Computed values

* ordered Cs0.5Rb0.5O (space group C2, no. 5), C2-ordered, unlike-pair fraction 62%: TASK (remark: doubtful) electron effective mass m* 1.15 m_0
* CBr3F3Ge (space group C2/m): rVV10 electron effective mass m* 1.66 m_0
* C5H9NSe3S (space group P1): SCAN electron effective mass m* 1.85 m_0
* CS14 (space group R-3m): r2SCAN+rVV10+SOC electron effective mass m* 0.56 m_0
* Sr4Sn3O10 (strontium tin oxide) (space group I4/mmm, no. 139), (100)-plane biaxial strain: +0.8%: GGA-PBEsol electron effective mass m* 0.29 m_0
* ordered Cs0.75Rb0.25I (space group Im-3m, no. 229): GGA-PBEsol electron effective mass m* 0.33 m_0
* ScAuV2O7 (scandium gold vanadium oxide) (space group C2, no. 5): r²SCAN (remark: doubtful: two programs disagree under PBEsol) electron effective mass m* 2.88 m_0
* Sr2MoCdO6 (space group Fm-3m): LDA+U electron effective mass m* 2.03 m_0